First-principles data

[r2SCAN+rVV10] amorphous SiO2 after drying, with exposed, strained Si and a free OH coverage of 1.4 per nm², reaction O-H* + Hf(NEtMe)4 → O-Hf(NEtMe)3* + HNEtMe (Hf(NEtMe)4 = tetrakis(ethylmethylamido)hafnium), 1.45 nm² cell (remark: not checked against measurements; one patch of a glass that a learned potential made; the path is probably at a poor site; the slab has a lower form): E(adsorbed products) − E(separated reactants) = -2.28 eV, reaction energy from the separated reactants to the separated products = -1.71 eV, desorption energy of the gaseous by-product = 0.57 eV
[HSE06 (relaxed in HSE06)] N on O's site in amorphous InGaZnO4 of low density (4.75 g/cm³), at an O site originally bonded to Ga at 1.84 Å, Ga at 2.02 Å, In at 2.25 Å, Zn at 2.35 Å (remark: a learned potential made the glass; not checked against measurements, and a related check on crystals missed; one site in one model): E_CBM - E(0/+1) = 0.89 eV, E_CBM - E(-1/0) = 1.01 eV, E(-1/+1) - E_VBM = 1.69 eV, E(0/+1) - E_VBM = 1.75 eV, E(-1/0) - E_VBM = 1.63 eV
[rev-vdW-DF2] loss of one F atom from adsorbed SiFN(CH3)2 to the Ni/Si-terminated NiSi(111) surface, leaving SiN(CH3)2* and F*: silicon-fluorine distance in the activated complex (bond being broken) = 1.72 angstrom, absolute value of the transition-state imaginary frequency, frozen slab = 37 1/cm, q_ads(TS), net Bader charge = -0.12 e, zero-point energy contribution to the forward activation barrier = -0.04 eV
[r2SCAN] polar orthorhombic (Pca21) HfO2 with Al on 6.25% of the cation sites and compensating vacancies on 1.56% of the O sites, (111) film at +1% biaxial strain, one quasi-random Hf30Al2O63 cell, uniform polarization reversal through the tetragonal structure (remark: not checked against measurements; the tetragonal structure is distorted): switching barrier Eb = 55.4 meV per formula unit, total energy change on polarization reversal with the dopant configuration frozen = 38.5 meV per formula unit, ferroelectric polarization Ps along c, half of the total reversal 2P_s = 39.2 μC/cm2
[HSE06] wurtzite GaN [P63mc], Au on Ga's site, in its lowest form at each charge (remark: not checked against measurements): ΔEf (q = 0) at a hydrostatic volume change ΔV/V0 = -1.5% = 144 meV, ΔEf (q = 0) at a hydrostatic volume change ΔV/V0 = +1.5% = -141 meV, E_form(ε_biax = +2%) − E_form(ε_biax = 0), (001) plane, q = 0 = -354 meV, formation energy at -1% strain under [100] uniaxial stress relative to the unstrained crystal, charge state 0, energetically most favourable orientation = 21 meV, formation energy at +1% strain under [100] uniaxial stress relative to the unstrained crystal, charge state 0, energetically most favourable orientation = -113 meV
[HSE06-D3(BJ)//r2SCAN+rVV10] Si0.5Ge0.5(100)-(2×1), with one F on each dimer atom, etch step (*Si)SiF3 → *SiF + SiF2(g) (SiF2 leaving; once the site has reacted with 2 F2), at the Si that starts bonded to F at 1.56, F at 1.58, F at 1.59 and Si at 2.34 Å, whose 1.59 Å bond breaks, whose 2.34 Å bond breaks, 1.22 nm² cell (remark: its k-points omit Γ, so the gap may be too wide; one random arrangement of the alloy): calculated initial thin-slab band gap including surface states = 2.07 eV, E_HOMO (slab, before reaction, vs. vacuum) = -7.51 eV, slab conduction band minimum (CBM) including surface states, relative to vacuum, before reaction = -5.44 eV
[ωB97M-V/C-PCM//B3LYP-D4] the aqueous cleavage of the Si-O bond of Si(OH)2(O⁻)-OSiH3 (a cluster model of SiO2 in an alkali) by H3PO4, 3 further explicit waters, etchant at 1 mol/L, associative path (remark: this method missed its lab check): Δ‡G at 25 °C (greatest increase from the reactants or any preceding local minimum) = 68.6 kJ mol⁻¹, log10 of the per-bond transition state theory rate in s⁻¹ at 25 °C in 1 M etchant = 0.8
[ωB97X-D3(BJ)] gas-phase oxidative addition Ru(PhEt) + SiH2Cl2 → Ru(SiH2Cl)(PhEt)Cl, PhEt: ethylbenzene: Hirshfeld charge on Ru in the product = 0.25 e
[ωB97M-V/SMD//B3LYP-D4] aqueous-phase oxidation of Si(SiH3)F2-SiH3 (a model cluster for silicon) by HO2⁻ at the Si-Si bond, 3 further explicit waters, etchant at 1 mol/L, multistep oxidation (remark: this method missed its lab check): Δ‡G at 25 °C (greatest increase from the reactants or any preceding local minimum) = 30.0 kJ mol⁻¹, log10 of the per-bond transition state theory rate in s⁻¹ at 25 °C in 1 M etchant = 7.5
[HSE06 at r2SCAN's lattice] beta-Si3N4, V_Si–H_i pair, charge -3, Cs symmetry: bond length r(H–N) in the defect centre = 1.027 angstrom, H···N distance from the defect H atom to the nearest acceptor it points toward = 2.201 angstrom
[PBEsol (partly with r2SCAN force constants) + T-matrix and Boltzmann transport] AlAs, point defect Ge_As, charge -1, no free-carrier scattering (remark: the same calculation in r2SCAN missed its lab check on dopants that give free carriers; the defect's scattering is probably a little low; the change in the bonds probably reaches beyond the atoms calculated): phonon thermal conductivity at 300 K and a defect density of 1 × 10¹⁷ cm⁻³ = 70.5 W/(m·K), kL (300 K, defect conc. 1e18 cm⁻³) = 70.4 W/(m·K), phonon thermal conductivity at 300 K and a defect density of 1 × 10¹⁹ cm⁻³ = 69.1 W/(m·K), κL at 300 K with 1 × 10²⁰ defects/cm³ = 60.3 W/(m·K), 300 K lattice thermal conductivity at a defect density of 1E21 cm-3 = 36.6 W/(m·K)
[transition-state theory on r2SCAN+rVV10] bare Mo(110) facet, reaction SiH2Cl* → SiH2* + Cl* (further dissociation; following SiH2Cl2 → SiH2Cl* + Cl*; the grafted Si is bonded to three Mo of the surface), 1.12 nm² cell (remark: not checked against measurements): log10[k(100 °C)/s⁻¹] = 9.4, log10[k(200 °C)/s⁻¹] = 10.1, log10[k(300 °C)/s⁻¹] = 10.5, log10[k(400 °C)/s⁻¹] = 10.9
[LAK on r2SCAN geometries] amorphous Ga2O3, O atom (neighbours Ga at 1.80 Å (which has 4 O), Ga at 1.85 Å (4 O); 2.67 Å from the defect) at an O vacancy (charge +1; the missing O was bonded to 3 Ga; nearest metals Ga at 1.5 Å, Ga at 1.8 Å, Ga at 2.3 Å, Ga at 3.2 Å and Ga at 3.3 Å) (remark: a learned potential made the glass; this form is never the stable one in HSE06): Ns↑ − Ns↓ in the atom's PAW sphere = 0.005 electrons, p-electron spin moment of the atom within its PAW sphere = 0.113 electrons
[PBEsol ΔSCF on r2SCAN+rVV10 geometries] hydroxylated monoclinic HfO2(001), with 7.6 bridging OH per nm², surface Hf atom (bonded to 6 O, and to Cl of the adsorbate; 1.1 Å below the adsorbate-free surface's top heavy atom) beside the adsorbed product of the step O-H* + TaCl5 → O-TaCl4* + HCl, coverage 0.95 per nm² (remark: its lab check passed, but had no case like this; its calibration, in a metal, may not carry over; the product may have lower forms; less sure for a transition metal in a compound): EB(Hf 4f7/2) (adsorbate-free surface E_vac = 0, calibrated to one experimental line) = 21.28 eV
[HSE06] a C vacancy near the interface of SiO2 on 4H-SiC(11-20), 6.8 Å into the 4H-SiC from interface 2, at a site bonded to 4 Si (remark: one site in one model; this method missed its lab check): defect level (+2/+1) above EV of 4H-SiC = 1.57 eV, EC − ε(+2/+1) of 4H-SiC = 1.57 eV, defect level (+2/+1) above EV of a-SiO2 = 3.70 eV, trap depth below the conduction band of amorphous SiO2, +2/+1 transition = 3.77 eV, defect level (+1/0) above EV of 4H-SiC = 1.62 eV, EC − ε(+1/0) of 4H-SiC = 1.52 eV
[B2GP-PLYP-D3(BJ)//ωB97X-D3(BJ)] dissociative electron attachment to gas-phase CHClI yielding H⁻ and CClI (remark: not checked against measurements): thermochemical reaction threshold ΔE(0 K) = 3.28 eV
[LDA] polar o-Hf0.5Zr0.5O2 with 6.25% of the cations replaced by Ge, (001) film at +1% biaxial strain, one quasi-random Hf15Zr15Ge2O64 cell, uniform polarization reversal through the tetragonal structure (remark: the same calculation in r2SCAN+rVV10 missed its lab check; the tetragonal structure is distorted; real films switch at far lower fields): forward-switching intrinsic Ec, from the steepest gradient of the energy–polarization path = 9.5 MV/cm, intrinsic coercive field for backward switching, from the steepest slope of the energy path = 9.3 MV/cm
[r2SCAN+rVV10] 6-cation-layer free-standing (001) slab of α-PbO2-structured SnO2 (Pbcn), indexed on a 4.7 × 5.7 × 5.2 Å cell, bare (remark: this method missed its lab check): deviation of the cation interplanar spacing d_1,2 from its bulk value (planes indexed from the surface, averaged over the two film surfaces) = -0.3 %, deviation of the cation interplanar spacing d_2,3 from its bulk value (planes indexed from the surface, averaged over the two film surfaces) = 0.6 %, deviation of the cation interplanar spacing d_3,4 from its bulk value (planes indexed from the surface, averaged over the two film surfaces) = -0.1 %
[ωB97M-V without VV10//ωB97X-D3(BJ)] gaseous SbH(NHMe)2, name: hydridobis(methylamido)antimony: permanent electric dipole moment = 1.35 D
[r2SCAN+rVV10] individual Ta atom on the (0001) surface of Ti (remark: this method missed its lab check on barriers; the saddle is unconfirmed): hopping barrier along the easiest diffusion direction = 0.024 eV
[r2SCAN-D4//rev-vdW-DF2] solid C3H9B (SMILES CB(C)C), molecular crystal, space group C2/c, 4 formula units per primitive cell (remark: the same calculation in rev-vdW-DF2 missed its lab check on differences between like compounds; the volume may be wrong, to judge by measurements): electronic energy change on sublimation (no vibrational terms) = 32.5 kJ mol⁻¹, subl. enthalpy (298 K) = 27.3 kJ mol⁻¹, static sublimation energy (D4 dispersion term only) = 20.6 kJ mol⁻¹
[ωB97M(2)//PBE0-D3(BJ)] the gas-phase reaction AlH2(OH) → AlH + H2O (remark: not checked against measurements): HTS − H_reactants at 298 K, single step = 314.0 kJ mol⁻¹
[vdW-DF2] CH2/(2×2)-O/Ir(111) with a quarter monolayer of fcc-site O, coverage 0.98 per nm², intact (remark: partly dissociated, with a bond stretched by over 18%; at best metastable, as a reacted form is lower in r2SCAN+rVV10): min. d(C–Ir), adsorbate C to surface Ir = 2.10 angstrom
[r2SCAN-D4//ωB97X-D3(BJ)] gas-phase ion-pair formation e⁻ + InMe2(OtBu) → InMe2⁺ + OtBu⁻ + e⁻ (remark: not checked against measurements): thermochemical reaction threshold ΔE(0 K) = 7.45 eV
[G0W0@PBEsol on r2SCAN+rVV10 geometries] rutile TiO2, (100) film strained 50% of the way to the lattice of RhO2, space group Pnn2 (remark: not checked against measurements): calculated bandgap = 3.60 eV
[r2SCAN+rVV10] F substituting for O at the 180° domain wall on (010) in ferroelectric orthorhombic (Pca2_1) HfO2, with the tetragonal pattern kept and the polar layers in register, charge +1, defect at (0.25, 0.75, 0.25) of the non-polar parent's cell, 3-fold O site, one defect per 53 Å² of wall, wall moving with oxygen staying in its cation tetrahedron (remark: not checked against measurements; uncorrected for its images' field, which can attract the wall): activation energy for the domain wall to step through the defect (easier direction) = 0.296 eV, barrier to the wall stepping through the defect in the less favourable direction = 0.296 eV, highest overall energy barrier for domain-wall motion past the defect in the easier direction = 0.303 eV, overall migration barrier of the domain wall past the defect in the harder direction = 0.307 eV
[r2SCAN+rVV10//rev-vdW-DF2] elementary step CHCCHCHC* + * → CCHCHC* + CH* on Ni(111) (remark: not checked against measurements): ΔrE for separately adsorbed species = 0.41 eV
[optB88-vdW//rev-vdW-DF2] AlH2(hfac) adsorbed on Ru(0001), hfac: hexafluoroacetylacetonate (remark: the same calculation in rev-vdW-DF2 missed its lab check; some starts fell apart, so it may be short-lived): adsorption energy E_ads (negative = bound) = -3.70 eV, formation energy (reference states: Al(s), H2O(g), CH4(g), HF(g), H2(g)) = 4.61 eV
[HSE06 ΔSCF on r2SCAN geometries] amorphous Ga-Zn mixed oxide with a molar Ga-to-Zn ratio of 5:1, Ga atom (with a share of the trapped electrons; neighbours O at 1.83, 1.88 and 1.98 Å; nearest metal Ga at 2.44 Å; 1.7 Å from the defect) at an O vacancy holding one H (charge -1; as H on metal; the missing O was bonded to 3 Ga; nearest metals Ga at 1.5 Å, Ga at 1.7 Å, Ga at 1.9 Å, Ga at 3.3 Å and Ga at 3.5 Å) (remark: not checked against measurements; a learned potential made the glass; metals trap two of the electrons, and in HSE06 such forms are almost never as stable as charge +1; without the cell's charged background, about 0.2 eV higher per unit of positive charge): EB(Ga 2p) − ⟨EB(Ga 2p, defect-free film)⟩ = -0.55 eV
[HSE06 ΔSCF on r2SCAN+rVV10 geometries] clean AlN(10-10), N atom (in C6H18HfN3; bonded to 2 C and Hf, and to Al of the surface; one of 2 alike) of the adsorbed product of the step Hf(NMe2)4 → Hf(NMe2)3* + NMe2*, coverage 1.08 per nm² (remark: not checked against measurements; the product may have lower forms): N 1s core-level shift with respect to N bound to 2 C and Hf in gas-phase Hf(NMe2)4 = 0.68 eV
[B2GP-PLYP-D3(BJ)//ωB97X-D3(BJ)] gas-phase dissociative ionization e⁻ + MgEt(NH2) → MgEt⁺ + NH2 + 2 e⁻ (remark: not checked against measurements): thermochemical reaction threshold ΔE(0 K) = 9.92 eV
[transition-state theory on rev-vdW-DF2//r2SCAN+rVV10] a-Al2O3 slab with 7.2 surface OH per nm², reaction O-H* + CoCp(CO)2 → O-Co(CO)2* + CpH (CoCp(CO)2 = dicarbonyl(cyclopentadienyl)cobalt), 1.11 nm² cell, gas at 10 Pa (remark: this method missed its lab check on sticking probabilities; one patch of a glass that a learned potential made; the slab has a lower form): base-10 logarithm of the reverse rate coefficient in s⁻¹ at 250 °C = 8.1, log10 of the reactive uptake coefficient at 250 °C = -11.6